DFT results

ordered Y$_3$In$_{0.5}$Ga$_{0.5}$C (Fm-3m), on the lattice of Y6AlGaC2 by PBEsol -> aggregate compressional wave velocity V$_P$ 5.682 km s⁻¹, polycrystalline transverse sound velocity 3.526 km s⁻¹, Debye temperature (elastic) 410.4 K
TiSiP$_2$I$_2$ (Pm), at 2 GPa by r2SCAN+D3(BJ) -> maximum first-shell Ti–neighbour separation r$_{max}$ 2.898 Å, ΔV/V$_0$ -8.854 %